one K atom on free-standing monolayer 1H-WSe2 with a vacancy of one W and all its six Se neighbours, at the transition state for passing through by r2SCAN+rVV10 -> atom–sheet distance, measured from the sheet's mid-plane 0.00 Å, Bader charge of K 0.71 e, Hirshfeld moment on K 0.01 μB, spin moment of the whole cell (N↑ − N↓) 1 μB, nearest-neighbour K–W distance 3.28 Å, energy required to deform the sheet 0.11 eV
pair of neutral N atoms in vacuum, lowest-energy state found, separate α and β spatial orbitals by scalar-relativistic PBE0 (remark: unlike r2SCAN's) -> number of spin-up minus spin-down electrons with the atoms 0.25 Å apart 0.00